At the r²SCAN+rVV10 with HSE06 band edges level, the Cs self-interstitial ($\mathrm{Cs_{i}}$) in monoclinic CsPo$_2$Sb [P2$_1$/c] (growth conditions giving the lowest defect formation energy) shows a defect formation energy with E$_F$ halfway between the VBM and CBM of 1.06 eV.
According to r²SCAN with HSE06 band edges, Dy on Ge's site in BeGeN2 [I-42d] (in equilibrium with the phases into which the crystal would decompose) (remark: further charges may be stable) has a defect formation energy with E$_F$ halfway between the VBM and CBM of 3.64 eV.
At the r²SCAN with HSE06 band edges level, a Mg-on-Al substitution (MgAl) in tetragonal Al$_2$Ca$_3$O$_6$ [I4/mmm] (growth conditions giving the lowest defect formation energy) (remark: further charges may be stable) shows a defect formation energy with E$_F$ halfway between the VBM and CBM of -0.28 eV.
At the r²SCAN with HSE06 band edges level, a F-on-O substitution (FO) in monoclinic BaHI$_3$O$_9$ [P2$_1$/c] (Wyckoff position 4e at (0.34, 0.7, 0.74), chemical potentials fixed by the host's decomposition products) shows a defect formation energy with E$_F$ halfway between the VBM and CBM of 1.01 eV.